Simulation summary

β-MoSi<sub>2</sub> (#180), boron interstitial; DD-RSH-CAM; nearest-neighbour B–Si distance, charge state +3 1.99 Å; nearest-neighbour B–Si distance, charge state +2 1.97 Å; nearest-neighbour B–Si distance, charge state +1 1.91 Å
orthorhombic Si<sub>2</sub>ON<sub>2</sub> (#36), oxygen-site boron; HSE06; nearest-neighbour B–Si distance, charge state -1 1.86 Å; off-center distance of the B dopant, charge state -1 0.49 Å; nearest-neighbour B–Si distance, charge state -2 1.86 Å; off-center distance of the B dopant, charge state -2 0.56 Å